Computed values

According to r2SCAN + spin-orbit coupling, electrons in CsNb(PO4)2 in C2/m has a Seebeck coefficient at 600 K and a carrier concentration of 1e+18 cm⁻³ of -707 μV K⁻¹, a Seebeck coefficient at 600 K and a carrier concentration of 1e+19 cm⁻³ of -509 μV K⁻¹, a Seebeck coefficient at 600 K and a carrier concentration of 1e+20 cm⁻³ of -314 μV K⁻¹ and a Seebeck coefficient at 600 K and a carrier concentration of 1e+21 cm⁻³ of -138 μV K⁻¹.
At the r2SCAN level, HgAl$_2$S$_4$ in Fd$\bar{3}$m (calculated at 300 K) shows a κ$_{lat}$ of 3.6 W/m·K, a k$_L$ (no isotope scattering) of 3.6 W/m·K, a κ$_{lat}$ (grain size 100 nm) of 2.7 W/m·K, a lattice heat diffusivity of 1.9 mm²/s, an isochoric volumetric heat capacity of 1.86 MJ/(m³ K) and a heat-capacity-weighted mean anharmonic linewidth relative to frequency (%) of 2.3.
According to HSE06 + spin-orbit coupling, p-type transport in BiInF$_6$ in R$\bar{3}$ has a Seebeck coefficient at 600 K and a carrier concentration of 1e+18 cm⁻³ of 760 μV K⁻¹, a Seebeck coefficient at 600 K and a carrier concentration of 1e+19 cm⁻³ of 561 μV K⁻¹, a Seebeck coefficient at 600 K and a carrier concentration of 1e+20 cm⁻³ of 364 μV K⁻¹ and a Seebeck coefficient at 600 K and a carrier concentration of 1e+21 cm⁻³ of 168 μV K⁻¹.
According to r2SCAN, aluminum antimonate in I4$_1$md has a largest longitudinal component of the piezoelectric stress tensor in any direction of 0.02 C/m², a max. longitudinal piezo coefficient d of 0.1 pC/N, a largest shear piezoelectric strain coefficient of 0.3 pC/N, a hydrostatic charge coefficient d$_h$ (absolute value) of 0.1 pC/N, a largest longitudinal open-circuit electric field per unit uniaxial stress of 1.6 mV m/N and a square of the maximum thickness-mode electromechanical coupling factor of 0.0 %.